At the HSE06 level, MoTiCN (I-4m2) (in the TiNbCN lattice) shows a DOS within ~0.2 eV of EF of 0.469 states/eV per atom. At the r2SCAN level, ordered K0.5Rb0.5NaSe (P4mm) shows a directionally averaged lattice thermal conductivity κL at 300 K of 1.287 W/m-K, a phonon thermal conductivity κph in the plane normal to c at 300 K of 1.460 W/m-K, a c-axis κ_lat at 300 K of 0.941 W/m-K and an orientation-averaged phonon thermal conductivity at 300 K for isotopically pure material of 1.294 W/m-K.